compound, symmetry, case, theory, remark, result
Nb₃TaCN₃, "Pmm2, #25", "substitutional O on the N site (next to 2 Nb and 4 Ta), O doping level: 8.33%", LDA, -, average DOS within approximately ±0.4 eV of the Fermi level 0.296 states/eV per atom
Al2AsN, P4/mmm, -, LDA, doubtful, average DOS within approximately ±0.4 eV of the Fermi level 0.156 states/eV per atom
In₃SbBi₂, "P3m1, #156", -, revPBE+D3, -, average DOS within approximately ±0.4 eV of the Fermi level 0.083 states/eV per atom
B27 TiSi, -, "neutral Ti vacancy, supercell of 32 atoms", GGA-PBE, -, average DOS within approximately ±0.4 eV of the Fermi level 0.504 states/eV per atom
AlZr₂C MAX phase, -, "neutral Al vacancy, supercell of 32 atoms", r²SCAN, -, average DOS within approximately ±0.4 eV of the Fermi level 0.402 states/eV per atom
A15 Ti₃Sb, -, "substitutional Cd on the Sb site, Cd doping level: 25%", SCAN, "doubtful: the average over energy may be far from the value at the Fermi level itself, and can even change the other way", average DOS within approximately ±0.4 eV of the Fermi level 1.280 states/eV per atom
ordered WSi₁.₅Ge₀.₅, "Amm2, #38", "neutral Ge vacancy, supercell of 36 atoms", GGA-PBEsol, -, average DOS within approximately ±0.4 eV of the Fermi level 0.302 states/eV per atom
NbZrC₂, "R3̄m, #166", -, RPBE, -, average DOS within approximately ±0.4 eV of the Fermi level 0.307 states/eV per atom
BaPtP, P213, "K substituting for Ba, 1 in 8", LDA, -, average DOS within approximately ±0.4 eV of the Fermi level 0.393 states/eV per atom
MoReS₂Se₂, "C2/m, #12", -, PBE+D3(BJ), -, average DOS within approximately ±0.4 eV of the Fermi level 0.406 states/eV per atom
Ca3Ag, Pm-3m, -, r²SCAN, doubtful, average DOS within approximately ±0.4 eV of the Fermi level 0.885 states/eV per atom
ullmannite-type NiSbSe, -, "neutral Se on the Ni site, supercell of 24 atoms", GGA-PBEsol, -, average DOS within approximately ±0.4 eV of the Fermi level 0.443 states/eV per atom
Nb2WMoS8, P3m1, "Ta substituting for Nb (site 1 of 2), 12.5% Ta", optB88-vdW, -, average DOS within approximately ±0.4 eV of the Fermi level 0.350 states/eV per atom
Nb₂W, "P3̄m1, #164", "neutral W on the Nb site, in-plane biaxial strain of +1%, (0001) orientation (pseudocubic {111}), 27-atom simulation cell", r²SCAN, -, average DOS within approximately ±0.4 eV of the Fermi level 0.857 states/eV per atom
WTaN₂, "Pmm2, #25", -, TPSS, -, average DOS within approximately ±0.4 eV of the Fermi level 0.378 states/eV per atom
MnP-type NiSi, -, -, r²SCAN, -, average DOS within approximately ±0.4 eV of the Fermi level 0.260 states/eV per atom
Co₆MoTa, "P4/mmm, #123", -, GGA-PBEsol, -, average DOS within approximately ±0.4 eV of the Fermi level 0.931 states/eV per atom
CdO, Fm-3m, -, GGA-PBE, -, average DOS within approximately ±0.4 eV of the Fermi level 0.044 states/eV per atom
ReW₂O₉, "Cmmm, #65", "neutral O vacancy (site 2 of 4), supercell of 24 atoms", GGA-PBEsol, -, average DOS within approximately ±0.4 eV of the Fermi level 0.318 states/eV per atom
Co₄TiSc, "F4̄3m, #216", -, GGA-PBE, doubtful, average DOS within approximately ±0.4 eV of the Fermi level 1.298 states/eV per atom; spin polarization ratio near the Fermi energy -37.70 %; largest local spin magnetic moment μ_spin 0.986 μ_B
TiRuO4, Cmmm, -, r²SCAN, -, average DOS within approximately ±0.4 eV of the Fermi level 0.374 states/eV per atom; spin polarization ratio near the Fermi energy -82.16 %; largest local spin magnetic moment μ_spin 1.144 μ_B
NiPtSi₂, "Pm, #6", -, r2SCAN+rVV10, -, average DOS within approximately ±0.4 eV of the Fermi level 0.257 states/eV per atom
face-centered cubic Pa, -, -, GGA-PBEsol, -, average DOS within approximately ±0.4 eV of the Fermi level 1.908 states/eV per atom
PdZnAl6, Pmmm, "Au substituting for Pd, 16.7% Au", GGA-PBEsol, -, average DOS within approximately ±0.4 eV of the Fermi level 0.351 states/eV per atom